DFT results

At the r²SCAN+U with independent particles and r²SCAN+U's gap, where absorption reaches 1 per μm level, Gd2Mo4O15 (space group P-1) (remark: by direct transitions alone, 0.11 eV above the indirect gap) shows an E(α = 1 μm⁻¹) of 3.01 eV.

According to r2SCAN, hexagonal Sc2MgO (space group P63/mmc) has a G-modulus of 46 GPa and an E of 117 GPa.